compound	system	theory	remark	result
a-SiO2 surface, OH coverage 4.1 nm⁻²	etch step (*O)3Si(OH) + HCl(g) + H2O(g) → (*O)3SiCl + H2O(g) + H2O(g) (HCl replacing OH, with H2O as the proton's relay), at one SiO₄ unit with initial-state Si–O distances of 1.59, 1.61, 1.64 and 1.65 Å, lateral cell area 1.45 nm²	ωB97M-V//r²SCAN+rVV10 with a CCSD(T) cluster correction	r2SCAN+rVV10 missed its lab check on barriers; a higher saddle may lie on the way; one patch of a glass that a learned potential made; one site of one small amorphous model; the saddle covers only a later part of the step; the surface is metastable, as it has a lower form	activation energy from the adsorbed state 1.17 eV; transition-state energy vs. reactants at infinite separation 0.25 eV; overall activation barrier including product desorption (maximum energy increase from any state to a subsequent one) 1.40 eV
thermal ALD recipe for Al3Ti that doses TiBr4, Al(N(CH3)2)3 and H2 in that order onto the Al-terminated Al3Ti(110) substrate	doses: 10 Pa for 2 s then 100 Pa for 10 s then 100 Pa for 10 s, with 5 s purges	a mean-field microkinetic model on optB88-vdW//rev-vdW-DF2 (worse than guessing on published processes)	this model missed its lab check; saturation is unsure, as dense layers rebuild the surface; no growth of Al3Ti, with solid TiC favoured; that may be false, as this functional puts deposition too far uphill	net Al growth per cycle at 100 °C 0.00 atoms/nm²; net Ti growth per cycle at 100 °C 0.00 atoms/nm²
amorphous Si3N4, surface groups: 4.3 NH2/nm² + 4.3 NH/nm²	reaction [C2F3O2]* + Hf(NMe2)4 → NMe2* + [C2F3O2]Hf(NMe2)3 (Hf(NMe2)4 = tetrakis(dimethylamido)hafnium) at a full inhibitor layer of CF3COOH (bound by CF3COOH + NH2* → C2O2F3* + NH3; 3.4 per nm²), less one molecule per cell,, cell footprint 1.16 nm²	optB88-vdW//r²SCAN+rVV10	not checked against measurements; an unconfirmed saddle; its edge-sharing tetrahedra may be unusually reactive; one patch of a glass that a learned potential made; the slab has a lower form	ETS − E(separated reactants) 1.07 eV; activation barrier from the adsorbed state 2.12 eV
Si2H6* on acac-precovered NiSi(111) (mixed Ni–Si termination, 1.9 acac ligands/nm²)	1.54 nm² cell, acac: acetylacetonate	r²SCAN+rVV10//rev-vdW-DF2	the same calculation in rev-vdW-DF2 missed its lab check on clean surfaces; an adsorbed state may be short-lived; the clean surface's cell may differ in width; it binds differently on the clean surface	shift in adsorption energy vs. the clean surface (positive if weaker) 0.15 eV
the gas-phase reaction [AlH2(NEt2)]2 → 2 AlH2(NEt2)	-	a collision-limit estimate on r²SCAN-D4//PBE0-D3(BJ)	not checked against measurements	log10(k∞,max/s⁻¹) at 200 °C -5.1; log10(k∞,max/s⁻¹) at 300 °C -0.6; log10(k∞,max/s⁻¹) at 400 °C 2.5
bare Cu(111)	reaction OctPO3H2 → C8H18O3P* + H* (by C-H scission; OctPO3H2 = octylphosphonic acid), 1.48 nm² cell	r²SCAN+rVV10	this method missed its lab check on barriers; crowded by its periodic images	activation barrier from the adsorbed state 1.62 eV; ETS − E(separated reactants) -0.24 eV
the reaction CH2CHC* → CHCHC* + H* on Si-terminated ZrSi2(021) (axes c < a < b)	-	harmonic transition-state theory on RPBE//rev-vdW-DF2	-	lg(k_fwd/s⁻¹) at 200 °C 2.9; lg(k_fwd/s⁻¹) at 300 °C 4.7; lg(k_fwd/s⁻¹) at 400 °C 5.9; log10 of the site-normalized backward rate constant in s⁻¹ at unit coverages, 300 °C 0.3
bare Mo(110) surface	reaction [CH3O3S]* + MoCl5 → Cl* + [CH3O3S]MoCl4* at a full inhibitor layer of methanesulfonic acid (bound by MeSO3H → CH3SO3* + ½ H2; 5.9 per nm²), less one molecule per cell,, cell footprint 1.54 nm²	optB88-vdW//r²SCAN+rVV10	not checked against measurements; the reference layer relaxed to a lower form	reaction energy to the adsorbed products, relative to the separated reactants -1.63 eV
one Fe atom on free-standing monolayer 1H-MoS2 with a vacancy of one Mo and all its six S neighbours	where it lands	r²SCAN+rVV10	-	net Bader charge of Fe 0.28 e; atomic moment of iron by Hirshfeld analysis 3.50 μB; total spin moment of the cell 2 μB; d_min(Fe–Mo) 2.98 Å
a-InGaZnO4	O atom (bonded to 1 In, 1 Ga and 1 Zn; 2.71 Å from the defect) at interstitial H (charge +1; as a hydroxyl; nearest metals Zn at 2.5 Å, Ga at 2.5 Å, In at 2.6 Å, Zn at 2.6 Å and In at 2.9 Å)	r2SCAN	such values missed their lab check; a learned potential made the glass; includes a lasting rearrangement of the glass	¹⁷O quadrupolar coupling constant C_Q 4.40 MHz; asymmetry ηQ of the quadrupole coupling tensor 0.49
reaction of the SiO2 model cluster Si(OH)F2-OSiH3 with two molecules of HF in water that breaks the Si–O bond	extra explicit H2O: 3, etchant: 1 mol/L, preassociated, mechanism: associative	DLPNO-CCSD(T)/CBS//B3LYP-D4 plus ωB97M-V/SMD solvation	this method missed its lab check; a structure keeps a stray imaginary mode	G(INT3, adduct) − G(separated reactants) at 25 °C 16.7 kJ/mol
gaseous [(LiCl)2]⁺	doublet, cation of: lithium chloride dimer	ωB97X-D3(BJ)	-	Hirshfeld (stockholder) charge of each Li atom 0.60 e; Hirshfeld (stockholder) charge of each Cl atom -0.10 e; Hirshfeld Nα − Nβ for each Li atom 0.01; Hirshfeld Nα − Nβ for each Cl atom 0.49